Relaxed structures from a DFT study of these cases:
- a top Si atom (originally bonded to 4 O) carrying 2 hfac (the surface has 2 H on its O atoms) on amorphous SiO2 with 1.4 free OH per nm²
- a top Si atom (originally bonded to 4 O) carrying 3 hfac (the surface has 3 H on its O atoms) on amorphous SiO2 with 1.4 free OH per nm²
- the reaction Si(hfac)2* + Hhfac(g) → Si(hfac)3* + H* (on O) at a top Si atom (originally bonded to 4 O) on amorphous SiO2 with 1.4 free OH per nm²

They can include metastable forms and reference structures, such as a clean host or a free molecule. Learned potentials proposed many of the starting structures, and made any amorphous part.

A slab (C15F18H14O64Si29), relaxed in r2SCAN+rVV10 with the first 34 atoms held:
140
Lattice="12.0481 0 0 -0.1842 12.0409 0 0 0 30" pbc="T T F"
H 6.495 8.504 6
H 1.397 2.37 6.221
H 5.891 4.253 6.189
H 11.44 11.547 6.235
O 0.269 11.591 6.618
O 0.771 2.226 6.933
O 8.161 3.645 7.092
H 10.633 4.226 7.212
Si 6.606 3.958 7.436
Si 6.571 8.685 7.449
Si 0.771 0.764 7.654
O 7.192 10.182 7.744
H 2.94 4.14 7.884
Si 9.444 3.98 8.027
O 5.941 2.668 8.148
O 7.549 7.546 8.092
O 5.076 8.57 8.086
O 2.237 0.405 8.21
O 6.488 5.182 8.481
O 9.145 0.083 8.704
O 11.695 0.874 8.784
O 9.067 5.368 8.81
O 3.884 10.753 8.875
O 9.703 2.679 8.951
Si 7.654 6.183 8.968
Si 7.948 10.878 9.001
Si 3.326 0.06 9.346
Si 10.2 1.178 9.301
Si 4.285 9.267 9.312
O 8.806 9.659 9.647
O 2.968 8.441 9.835
O 6.863 11.426 10.101
O 5.329 9.28 10.562
O 2.308 11.819 10.685
Si 2.994 4.28 9.381
O 4.473 1.142 9.65
Si 5.354 2.483 9.62
O 3.019 5.871 9.585
O 4.373 3.696 10.018
O 1.773 3.624 10.245
O 6.708 2.49 10.485
O 7.356 6.426 10.541
Si 2.891 7.056 10.646
O 10.367 1.05 10.896
Si 9.137 9.471 11.249
O 1.49 6.961 11.422
O 10.606 10.038 11.573
O 9.106 3.182 11.73
O 4.17 7.093 11.654
Si 7.097 11.566 11.695
Si 7.654 2.47 11.767
O 11.745 3.109 11.787
Si 1.292 3.324 11.78
O 9.029 7.93 11.793
Si 5.073 8.419 11.933
O 8.069 0.908 12.04
Si 10.422 2.231 12.015
Si 7.703 6.984 12.014
O 8.019 10.305 12.079
Si 2.014 0.293 12.157
O 2.017 1.935 12.269
H 10.834 6.802 12.491
O 6.481 7.928 12.545
O 0.329 11.813 12.465
O 1.57 4.66 12.712
O 11.388 6.045 12.714
Si 0.946 6.187 12.742
O 5.803 11.731 12.656
O 4.286 9.368 12.943
Si 11.27 10.706 12.907
O 6.755 3.034 12.953
O 7.882 5.834 13.129
O 2.859 11.679 13.238
O 10.405 1.599 13.498
O 0.062 9.465 13.574
Si 3.62 10.431 13.948
O 10.079 11.261 13.853
O 1.421 7.157 13.992
Si 9.31 0.565 14.345
Si 6.042 12 14.284
Si 7.039 2.684 14.514
Si 1.121 8.688 14.518
O 7.644 11.704 14.519
H 11.032 3.026 14.721
O 2.5 9.534 14.729
O 5.945 1.487 14.828
O 8.478 2.027 14.776
Si 7.704 5.579 14.758
H 6.554 7.481 14.806
F 3.764 5.095 14.864
O 4.839 11.042 14.881
O 11.345 3.826 15.18
O 6.978 4.156 15.184
H 9.876 5.06 15.165
O 9.164 5.663 15.435
O 6.756 6.737 15.378
F 0.67 11.672 15.433
O 9.949 0.51 16.019
O 0.421 8.588 15.99
H 11.538 8.827 15.992
O 1.577 4.308 16.149
C 3.571 5.59 16.076
F 3.883 6.887 16.081
O 0.616 2.01 16.38
F 8.967 10.058 16.443
C 2.125 5.389 16.545
Si -0.022 3.69 16.664
C 0.836 11.741 16.742
F 4.38 4.952 16.94
C 9.307 0.301 17.091
F 1.997 11.182 17.083
C 0.955 1.144 17.236
O 11.47 5.276 17.217
O 10.581 2.881 17.345
C 8.522 10.935 17.327
F 7.185 10.963 17.3
C 1.531 6.334 17.364
F -0.153 11.053 17.35
C 0.177 6.227 17.611
H 2.069 7.218 17.664
F 10.443 7.782 17.788
C 9.1 1.23 18.103
C 9.655 2.509 18.105
O 0.694 3.638 18.384
F 8.75 4.646 18.481
C 11.477 7.265 18.451
C 1.246 1.366 18.576
F 8.89 10.515 18.556
H 8.441 0.959 18.914
F 0.227 8.256 18.852
C 1.145 2.657 19.047
C 9.156 3.554 19.116
H 1.592 0.56 19.203
F 11.002 6.65 19.546
F 8.147 3.089 19.863
F 10.162 3.885 19.942
F 2.429 4.068 20.414
C 1.595 3.027 20.463
F 2.222 2.007 21.056
F 0.541 3.365 21.212

A slab (C15F18H14O64Si29), relaxed in r2SCAN+rVV10 with the first 34 atoms held:
140
Lattice="12.0481 0 0 -0.1842 12.0409 0 0 0 30" pbc="T T F"
H 6.495 8.504 6
H 1.397 2.37 6.221
H 5.891 4.253 6.189
H 11.44 11.547 6.235
O 0.269 11.591 6.618
O 0.771 2.226 6.933
O 8.161 3.645 7.092
H 10.633 4.226 7.212
Si 6.606 3.958 7.436
Si 6.571 8.685 7.449
Si 0.771 0.764 7.654
O 7.192 10.182 7.744
H 2.94 4.14 7.884
Si 9.444 3.98 8.027
O 5.941 2.668 8.148
O 7.549 7.546 8.092
O 5.076 8.57 8.086
O 2.237 0.405 8.21
O 6.488 5.182 8.481
O 9.145 0.083 8.704
O 11.695 0.874 8.784
O 9.067 5.368 8.81
O 3.884 10.753 8.875
O 9.703 2.679 8.951
Si 7.654 6.183 8.968
Si 7.948 10.878 9.001
Si 3.326 0.06 9.346
Si 10.2 1.178 9.301
Si 4.285 9.267 9.312
O 8.806 9.659 9.647
O 2.968 8.441 9.835
O 6.863 11.426 10.101
O 5.329 9.28 10.562
O 2.308 11.819 10.685
Si 2.993 4.28 9.38
Si 5.353 2.485 9.62
O 3.011 5.871 9.583
O 4.472 1.144 9.651
O 4.373 3.698 10.017
O 1.773 3.62 10.244
O 6.705 2.494 10.49
O 7.371 6.417 10.546
Si 2.89 7.056 10.645
O 10.369 1.049 10.896
Si 9.142 9.466 11.248
O 1.486 6.962 11.418
O 10.613 10.036 11.564
O 9.11 3.181 11.733
O 4.168 7.087 11.651
Si 7.103 11.562 11.693
Si 7.657 2.468 11.766
O 11.751 3.107 11.795
Si 1.298 3.323 11.78
O 9.034 7.928 11.796
Si 5.067 8.418 11.934
O 8.07 0.907 12.039
Si 10.426 2.229 12.013
Si 7.695 6.996 12.02
O 8.034 10.312 12.078
Si 2.019 0.293 12.158
O 2.027 1.935 12.272
H 10.842 6.797 12.472
O 6.483 7.948 12.515
O 0.326 11.825 12.456
O 1.579 4.66 12.709
O 11.395 6.052 12.735
Si 0.954 6.187 12.741
O 5.809 11.72 12.654
O 4.245 9.36 12.929
Si 11.279 10.707 12.893
O 6.766 3.027 12.963
O 7.867 5.848 13.144
O 2.85 11.671 13.247
O 10.409 1.594 13.498
O 0.086 9.472 13.552
O 10.094 11.255 13.853
O 1.445 7.155 13.99
Si 3.615 10.42 13.953
Si 9.319 0.552 14.341
Si 6.051 11.978 14.281
Si 7.048 2.663 14.519
Si 1.12 8.683 14.51
O 7.656 11.693 14.516
H 11.107 3.026 14.663
O 5.955 1.466 14.831
O 8.489 2.012 14.793
F 3.813 5.186 14.829
Si 7.749 5.546 14.757
O 2.491 9.538 14.761
O 4.85 11.019 14.874
H 9.952 5.023 15.049
O 11.442 3.834 15.094
O 6.983 4.139 15.192
O 9.227 5.568 15.396
O 6.875 6.762 15.382
F 0.57 11.617 15.526
H 11.517 8.918 15.937
O 9.967 0.481 16.024
C 3.616 5.667 16.041
O 0.354 8.543 15.951
O 1.64 4.372 16.107
F 3.934 6.965 16.065
O 0.762 2.086 16.341
H 6.542 6.648 16.273
F 2.558 11.991 16.327
C 2.175 5.455 16.513
F 8.896 10.077 16.525
Si 0.046 3.726 16.591
C 1.259 11.899 16.625
F 4.442 5.028 16.901
C 9.306 0.335 17.093
O 11.519 5.31 17.139
C 0.996 1.193 17.209
O 10.635 2.891 17.239
C 1.567 6.387 17.334
F 7.131 11.074 17.316
C 8.466 11.001 17.366
F 1.093 10.912 17.511
C 0.208 6.264 17.556
H 2.089 7.277 17.642
F 10.412 7.741 17.793
C 9.718 2.564 18.032
C 9.125 1.304 18.073
O 0.701 3.675 18.347
F 8.938 4.754 18.44
C 11.492 7.275 18.414
C 0.988 1.358 18.586
F 8.797 10.613 18.619
F 0.21 8.301 18.789
H 8.46 1.079 18.893
C 0.917 2.656 19.06
C 9.272 3.626 19.052
H 1.186 0.528 19.245
F 11.087 6.639 19.529
F 8.232 3.214 19.785
F 10.291 3.881 19.897
C 1.186 2.929 20.546
F 2.466 2.641 20.832
F 0.956 4.194 20.864
F 0.408 2.14 21.302

A slab (C15F18H14O64Si29), relaxed in r2SCAN+rVV10 with the first 34 atoms held:
140
Lattice="12.0481 0 0 -0.1842 12.0409 0 0 0 30" pbc="T T F"
H 6.495 8.504 6
H 1.397 2.37 6.221
H 5.891 4.253 6.189
H 11.44 11.547 6.235
O 0.269 11.591 6.618
O 0.771 2.226 6.933
O 8.161 3.645 7.092
H 10.633 4.226 7.212
Si 6.606 3.958 7.436
Si 6.571 8.685 7.449
Si 0.771 0.764 7.654
O 7.192 10.182 7.744
H 2.94 4.14 7.884
Si 9.444 3.98 8.027
O 5.941 2.668 8.148
O 7.549 7.546 8.092
O 5.076 8.57 8.086
O 2.237 0.405 8.21
O 6.488 5.182 8.481
O 9.145 0.083 8.704
O 11.695 0.874 8.784
O 9.067 5.368 8.81
O 3.884 10.753 8.875
O 9.703 2.679 8.951
Si 7.654 6.183 8.968
Si 7.948 10.878 9.001
Si 3.326 0.06 9.346
Si 10.2 1.178 9.301
Si 4.285 9.267 9.312
O 8.806 9.659 9.647
O 2.968 8.441 9.835
O 6.863 11.426 10.101
O 5.329 9.28 10.562
O 2.308 11.819 10.685
Si 2.987 4.279 9.379
Si 5.352 2.489 9.621
O 2.995 5.87 9.594
O 4.473 1.145 9.652
O 4.369 3.701 10.015
O 1.769 3.604 10.235
O 6.707 2.514 10.487
O 7.348 6.412 10.541
Si 2.856 7.059 10.65
O 10.394 1.067 10.895
Si 9.147 9.479 11.254
O 1.445 6.936 11.421
O 10.617 10.038 11.602
O 9.127 3.199 11.72
O 4.129 7.105 11.668
Si 7.109 11.583 11.691
Si 7.667 2.494 11.759
O 11.768 3.145 11.839
Si 1.329 3.322 11.785
O 8.998 7.951 11.777
Si 5.057 8.419 11.931
O 8.075 0.931 12.023
Si 10.44 2.244 12.01
Si 7.707 6.993 12.002
O 8.039 10.334 12.082
Si 2.025 0.288 12.161
O 2.037 1.928 12.271
O 6.459 7.908 12.541
O 0.339 11.817 12.475
O 1.692 4.647 12.701
O 5.818 11.746 12.656
Si 1.036 6.167 12.795
Si 11.289 10.703 12.933
O 6.781 3.072 12.951
O 11.481 6.037 12.971
O 4.294 9.377 12.952
O 7.903 5.851 13.131
O 2.88 11.685 13.237
H 11.215 5.217 13.414
O 10.404 1.608 13.49
O 0.11 9.494 13.623
O 10.107 11.275 13.885
O 1.579 7.189 13.972
Si 3.645 10.448 13.958
Si 6.061 12.016 14.281
Si 9.323 0.58 14.351
Si 7.044 2.703 14.511
Si 1.185 8.683 14.52
O 7.661 11.721 14.522
H 11 3.066 14.585
H 6.355 7.426 14.596
Si 7.604 5.607 14.738
O 5.953 1.504 14.814
O 8.482 2.048 14.772
O 2.535 9.569 14.769
O 11.475 3.839 14.945
O 4.865 11.058 14.886
F 3.958 5.107 15.055
H 9.738 6.152 15.116
O 6.941 4.17 15.199
O 6.586 6.759 15.251
F 0.814 11.735 15.426
O 9.032 5.629 15.505
O 9.95 0.545 16.024
O 0.464 8.448 15.972
H 11.763 9.03 16.13
O 1.586 4.129 16.186
O 0.357 1.986 16.39
C 3.745 5.026 16.364
Si 11.919 3.741 16.516
F 8.985 10.147 16.625
C 2.247 5.116 16.656
C 1.021 11.86 16.725
F 4.202 3.841 16.802
O 11.548 5.426 16.948
F 4.412 5.992 16.99
F 2.228 11.397 17.042
C 9.301 0.431 17.103
O 10.325 3.178 17.051
C 1.039 1.27 17.172
C 1.708 6.164 17.375
F 0.1 11.112 17.378
F 7.188 11.102 17.39
C 8.526 11.082 17.441
C 0.327 6.243 17.472
H 2.334 6.941 17.781
C 9.518 2.751 17.913
F 10.615 7.805 17.856
C 9.065 1.438 18.03
O 0.346 3.669 18.333
C 1.546 1.646 18.411
F 8.914 4.983 18.425
C 11.704 7.263 18.394
F 8.877 10.752 18.701
F 0.485 8.234 18.778
H 8.438 1.201 18.877
C 1.113 2.849 18.926
H 2.17 0.977 18.98
C 9.025 3.778 18.954
F 7.843 3.421 19.473
F 11.328 6.587 19.497
F 9.915 3.828 19.963
C 1.517 3.301 20.332
F 2.145 4.481 20.257
F 2.339 2.422 20.913
F 0.438 3.446 21.103

A slab (C15F18H14O64Si29), relaxed in r2SCAN+rVV10 with the first 34 atoms held:
140
Lattice="12.0481 0 0 -0.1842 12.0409 0 0 0 30" pbc="T T F"
H 6.495 8.504 6
H 1.397 2.37 6.221
H 5.891 4.253 6.189
H 11.44 11.547 6.235
O 0.269 11.591 6.618
O 0.771 2.226 6.933
O 8.161 3.645 7.092
H 10.633 4.226 7.212
Si 6.606 3.958 7.436
Si 6.571 8.685 7.449
Si 0.771 0.764 7.654
O 7.192 10.182 7.744
H 2.94 4.14 7.884
Si 9.444 3.98 8.027
O 5.941 2.668 8.148
O 7.549 7.546 8.092
O 5.076 8.57 8.086
O 2.237 0.405 8.21
O 6.488 5.182 8.481
O 9.145 0.083 8.704
O 11.695 0.874 8.784
O 9.067 5.368 8.81
O 3.884 10.753 8.875
O 9.703 2.679 8.951
Si 7.654 6.183 8.968
Si 7.948 10.878 9.001
Si 3.326 0.06 9.346
Si 10.2 1.178 9.301
Si 4.285 9.267 9.312
O 8.806 9.659 9.647
O 2.968 8.441 9.835
O 6.863 11.426 10.101
O 5.329 9.28 10.562
O 2.308 11.819 10.685
Si 3.041 4.289 9.371
O 4.469 1.137 9.636
Si 5.361 2.459 9.62
O 3.104 5.879 9.555
O 4.411 3.689 10.029
O 1.811 3.64 10.22
O 6.692 2.342 10.528
O 7.323 6.4 10.537
Si 2.856 7.046 10.618
O 10.369 1.06 10.883
O 1.394 6.877 11.262
Si 9.12 9.453 11.27
O 9.079 3.201 11.611
O 11.729 3.207 11.69
Si 1.29 3.357 11.74
O 4.077 7.114 11.694
O 10.563 10.012 11.733
Si 7.054 11.542 11.699
Si 7.669 2.452 11.774
O 8.956 7.929 11.775
Si 10.432 2.307 11.926
Si 5.022 8.422 11.938
Si 7.65 6.986 12.009
O 7.981 10.296 12.079
Si 1.977 0.289 12.154
O 8.132 0.863 12.169
O 1.93 1.932 12.235
O 6.416 7.904 12.533
O 0.323 11.741 12.52
O 5.735 11.815 12.589
O 1.577 4.683 12.674
O 11.365 6.144 12.716
Si 0.918 6.214 12.667
O 4.24 9.42 12.905
O 6.834 3.003 13
O 7.843 5.828 13.115
Si 11.24 10.694 13.06
O 2.858 11.745 13.229
O 10.325 1.649 13.367
H 10.868 5.668 13.399
O 1.484 7.268 13.789
Si 9.12 0.598 13.949
O -0.047 9.531 13.922
Si 3.583 10.471 13.927
O 10.025 11.36 13.95
Si 5.978 12.008 14.242
F 4.132 4.645 14.251
O 7.568 11.671 14.378
Si 7.078 2.625 14.569
Si 1.159 8.661 14.595
O 9.583 4.944 14.734
Si 8.004 5.376 14.678
O 2.476 9.615 14.731
O 5.93 1.486 14.835
O 8.504 1.901 14.84
O 4.81 11.056 14.852
F 2.436 3.568 15.086
O 7.089 4.108 15.215
H 9.847 4.163 15.24
F 0.536 1.565 15.408
C 3.453 4.373 15.368
O 7.552 6.562 15.667
H 8.152 7.263 15.964
C 2.987 5.661 16.062
O 0.808 8.239 16.1
F 4.276 3.717 16.207
O 1.732 5.775 16.224
H 5.001 6.38 16.32
F 7.429 9.577 16.397
O 11.404 6.323 16.537
C 3.953 6.526 16.549
F 10.83 1.17 16.62
C 0.051 1.603 16.653
O 11.307 3.811 16.687
H 11.251 5.339 16.695
H 10.619 6.918 16.691
O 9.524 8.094 16.883
F 8.511 11.343 17.058
C 0.101 3.058 17.189
Si 0.837 7.016 17.223
C 8.259 10.053 17.317
F 0.755 0.74 17.398
C 9.56 9.219 17.391
C 3.561 7.448 17.506
F 4.65 9.517 17.56
O 2.378 7.624 17.931
F 5.818 7.778 18.13
C 10.62 9.844 18.106
C 1.071 3.344 18.186
C 4.605 8.336 18.189
O -0.066 7.938 18.394
F 1.76 10.346 18.446
H 10.491 10.881 18.38
O 0.816 5.714 18.489
C 11.745 9.198 18.523
F 7.644 9.996 18.514
H 1.634 2.507 18.57
C 1.315 4.568 18.761
C 0.772 9.99 19.282
F 3.445 5.262 19.477
F 4.292 8.545 19.465
F 0.276 11.114 19.823
C 2.329 4.638 19.914
F 1.297 9.255 20.262
F 2.692 3.437 20.371
F 1.837 5.345 20.929

A slab (C15F18H14O64Si29), relaxed in r2SCAN+rVV10 with the first 34 atoms held:
140
Lattice="12.0481 0 0 -0.1842 12.0409 0 0 0 30" pbc="T T F"
H 6.495 8.504 6
H 1.397 2.37 6.221
H 5.891 4.253 6.189
H 11.44 11.547 6.235
O 0.269 11.591 6.618
O 0.771 2.226 6.933
O 8.161 3.645 7.092
H 10.633 4.226 7.212
Si 6.606 3.958 7.436
Si 6.571 8.685 7.449
Si 0.771 0.764 7.654
O 7.192 10.182 7.744
H 2.94 4.14 7.884
Si 9.444 3.98 8.027
O 5.941 2.668 8.148
O 7.549 7.546 8.092
O 5.076 8.57 8.086
O 2.237 0.405 8.21
O 6.488 5.182 8.481
O 9.145 0.083 8.704
O 11.695 0.874 8.784
O 9.067 5.368 8.81
O 3.884 10.753 8.875
O 9.703 2.679 8.951
Si 7.654 6.183 8.968
Si 7.948 10.878 9.001
Si 3.326 0.06 9.346
Si 10.2 1.178 9.301
Si 4.285 9.267 9.312
O 8.806 9.659 9.647
O 2.968 8.441 9.835
O 6.863 11.426 10.101
O 5.329 9.28 10.562
O 2.308 11.819 10.685
Si 2.991 4.284 9.377
O 4.472 1.142 9.648
Si 5.347 2.486 9.618
O 3.028 5.875 9.576
O 4.367 3.696 10.017
O 1.767 3.633 10.239
O 6.693 2.501 10.494
O 7.349 6.422 10.542
Si 2.884 7.055 10.641
O 10.366 1.046 10.894
Si 9.15 9.47 11.252
O 1.472 6.948 11.393
O 10.634 9.985 11.607
O 9.103 3.193 11.704
O 4.156 7.096 11.659
Si 7.1 11.571 11.693
Si 7.652 2.483 11.763
O 11.735 3.12 11.774
Si 1.282 3.333 11.772
O 9.016 7.93 11.792
Si 5.056 8.426 11.937
O 8.062 0.921 12.038
Si 10.415 2.24 11.999
Si 7.69 6.992 12.012
O 8.036 10.318 12.072
Si 2.014 0.294 12.157
O 1.995 1.936 12.26
H 10.82 6.8 12.541
O 6.466 7.932 12.548
O 0.343 11.78 12.491
O 5.796 11.734 12.638
O 1.557 4.667 12.705
O 11.382 6.041 12.732
Si 0.941 6.201 12.736
O 4.258 9.369 12.947
Si 11.277 10.68 12.944
O 6.783 3.062 12.966
O 7.879 5.849 13.138
O 2.882 11.708 13.228
O 10.379 1.607 13.479
O 0.035 9.491 13.729
O 10.053 11.267 13.823
O 1.417 7.196 13.955
Si 3.62 10.454 13.951
Si 9.28 0.569 14.324
Si 6.039 12.008 14.267
Si 7.053 2.685 14.523
O 7.637 11.704 14.478
Si 1.153 8.687 14.596
O 5.944 1.497 14.807
O 8.482 2.018 14.806
H 10.853 2.852 14.823
Si 7.704 5.59 14.758
H 6.563 7.498 14.84
O 2.492 9.605 14.762
O 4.856 11.042 14.872
F 3.33 4.933 14.962
O 7.009 4.16 15.203
H 9.831 4.971 15.218
O 9.186 5.677 15.427
O 6.768 6.744 15.4
O 11.014 3.578 15.454
O 10.049 0.477 15.921
F 2.895 0.647 16.092
O 0.636 8.502 16.127
F 9.6 9.429 16.104
C 3.347 5.267 16.239
H -0.08 7.874 16.249
O 1.229 4.167 16.343
F 3.241 6.597 16.354
O 0.474 1.772 16.452
C 10.349 11.614 16.646
F 4.519 4.897 16.773
C 0.697 0.6 16.905
Si 11.758 3.306 16.892
C 2.206 4.592 17.023
C 9.459 10.403 17.004
F 8.18 10.754 17.062
C 11.66 11.619 17.13
C 2.188 0.352 17.182
F 7.447 1.51 17.543
O 11.165 4.901 17.508
F 2.265 11.144 17.549
H -0.025 10.72 17.606
O 10.398 2.406 17.673
F 10.619 7.413 17.685
C 9.98 5.154 17.894
F 8.512 7.016 18.024
C 9.294 2.887 18.074
F 2.6 1.174 18.172
C 8.983 4.228 18.158
F 9.813 9.928 18.21
C 9.747 6.611 18.289
C 2.344 4.479 18.404
C 8.273 1.843 18.539
H 8.013 4.556 18.494
O 0.43 3.107 18.565
H 3.195 4.905 18.909
F 8.893 0.739 18.963
C 1.431 3.703 19.08
F 7.532 2.324 19.545
F 9.948 6.719 19.619
C 1.558 3.458 20.582
F 1.628 2.15 20.841
F 2.642 4.049 21.091
F 0.478 3.952 21.204

A slab (C15F18H14O64Si29), relaxed in r2SCAN+rVV10 with the first 34 atoms held:
140
Lattice="12.0481 0 0 -0.1842 12.0409 0 0 0 30" pbc="T T F"
H 6.495 8.504 6
H 1.397 2.37 6.221
H 5.891 4.253 6.189
H 11.44 11.547 6.236
O 0.269 11.591 6.618
O 0.771 2.226 6.933
O 8.161 3.645 7.092
H 10.633 4.226 7.212
Si 6.606 3.958 7.436
Si 6.571 8.685 7.449
Si 0.771 0.764 7.654
O 7.192 10.182 7.744
H 2.94 4.14 7.884
Si 9.444 3.98 8.027
O 5.941 2.668 8.148
O 7.549 7.546 8.092
O 5.076 8.57 8.086
O 2.237 0.405 8.21
O 6.488 5.182 8.481
O 9.145 0.083 8.704
O 11.695 0.874 8.784
O 9.067 5.368 8.81
O 3.884 10.753 8.875
O 9.703 2.679 8.951
Si 7.654 6.183 8.968
Si 7.948 10.878 9.001
Si 3.326 0.06 9.346
Si 10.2 1.178 9.301
Si 4.285 9.267 9.312
O 8.806 9.659 9.647
O 2.968 8.441 9.835
O 6.863 11.426 10.101
O 5.329 9.28 10.562
O 2.308 11.819 10.685
Si 3.054 4.292 9.37
O 3.121 5.882 9.547
O 4.471 1.135 9.637
Si 5.366 2.454 9.622
O 4.424 3.689 10.03
O 1.825 3.643 10.218
O 6.695 2.314 10.538
O 7.335 6.395 10.543
Si 2.87 7.043 10.619
O 10.362 1.062 10.885
O 1.419 6.855 11.277
Si 9.121 9.453 11.257
O 9.084 3.198 11.598
O 10.556 10.068 11.647
O 11.755 3.202 11.686
Si 1.321 3.357 11.743
O 4.1 7.108 11.682
O 8.982 7.928 11.745
Si 7.047 11.528 11.701
Si 7.674 2.454 11.779
Si 10.449 2.318 11.915
Si 5.033 8.418 11.944
Si 7.68 6.99 12.013
Si 1.983 0.299 12.147
O 7.978 10.288 12.081
O 8.137 0.853 12.208
O 1.974 1.94 12.234
O 6.439 7.909 12.529
O 0.297 11.817 12.473
O 5.74 11.807 12.603
O 1.624 4.663 12.69
O 11.397 6.091 12.731
Si 0.951 6.187 12.687
O 4.237 9.401 12.923
O 6.846 3.014 13.005
Si 11.236 10.736 12.97
O 7.897 5.849 13.13
O 2.827 11.709 13.229
H 10.919 5.483 13.317
O 10.321 1.689 13.37
O 1.481 7.263 13.799
O -0.039 9.555 13.765
Si 9.102 0.603 13.9
Si 3.548 10.438 13.941
O 10.013 11.38 13.874
Si 5.963 11.997 14.262
O 7.561 11.634 14.415
O 9.699 4.595 14.519
Si 1.088 8.667 14.54
Si 7.081 2.635 14.578
H 9.738 3.629 14.588
Si 8.209 5.293 14.64
O 2.417 9.603 14.744
H 8.331 9.703 14.718
O 5.94 1.488 14.83
O 8.501 1.881 14.826
O 8.826 8.883 14.868
O 4.773 11.059 14.856
F 0.38 3.647 15.169
O 7.184 4.116 15.22
H 9.678 9.166 15.217
H 8.341 7.406 15.43
O 8.192 6.473 15.719
F 4.87 8.045 15.755
O 0.428 8.301 15.953
F 5.116 5.968 16.311
C -0.016 3.627 16.443
F 10.973 2.819 16.549
O 0.604 5.873 16.672
C 4.898 7.208 16.787
O 2.545 7.366 16.832
C 11.735 5.041 16.951
F 10.908 10.38 17.042
F 4.074 1.079 17.118
F 0.979 3.105 17.179
Si 0.827 7.558 17.37
C 3.568 7.178 17.547
F 5.904 7.534 17.592
F 5.589 11.865 17.613
C 10.584 5.311 17.671
H 1.908 0.201 17.834
H 9.834 4.553 17.826
C 4.513 0.104 17.932
O 11.175 7.585 17.942
O 3.952 9.798 17.851
C 3.417 10.887 17.866
C 2.006 11.201 17.89
C 1.022 10.281 18.046
C 10.367 6.616 18.08
C 11.616 10.761 18.123
F 11.713 0.057 18.192
O 1.208 9.006 18.24
F 8.563 8.118 18.266
F 8.171 6.046 18.79
C 9.082 7.02 18.805
O 1.186 6.692 18.923
C 3.551 6.793 18.886
F 4.502 0.595 19.188
F 11.015 10.253 19.203
H 4.471 6.633 19.424
C 2.332 6.523 19.463
F 9.384 7.285 20.088
F 1.552 4.779 20.825
C 2.236 5.928 20.866
F 3.442 5.682 21.385
F 1.591 6.771 21.678
